Calculated properties

- bilayer of GaSe-type Ga2SSe (Se-Ga-Ga-S from the bottom) on H-MoTe2 sliding from AbA BccB to AbA CaaC stacking, stacking listed bottom to top, anions in uppercase, layers strained to a common in-plane lattice constant: DFT (LDA) (remark: not checked against measurements) a 3.539 Å, electrostatic potential step change (top − bottom, in vacuum) 81.8 mV, switchable 2D sheet polarization (half the size of the change in dipole per area normal to the plane) 0.362 pC/m, sliding barrier (out of AbA BccB stacking) 22.99 meV per unit cell, sliding barrier per area (out of AbA BccB stacking) 2.119 meV/Å², sliding barrier (out of AbA CaaC stacking) 11.59 meV per unit cell
- AcBbA BcCaB → AcBbA CaAbC sliding pathway of bilayer α-In2Se3 with its four-coordinate sides face to face, with +2% biaxial strain applied, stacking notation starts at the bottom, capitals mark anions: optB86b-vdW (remark: not checked against measurements; a layer's own planes slip at some shifts, so it may keep its form only by symmetry) in-plane lattice constant held at that of the equally strained single layer 4.128 Å, electrostatic potential step change (top − bottom, in vacuum) -0.7 mV, switchable 2D sheet polarization (half the size of the change in dipole per area normal to the plane) 0.003 pC/m